Simulation summary

1. rhombohedral AlAs$_{4}$GaIn$_{2}$ [R3m], ε_[0001] = -2.25%, uniaxial: DFT (LDA) average lateral strain 0.561 %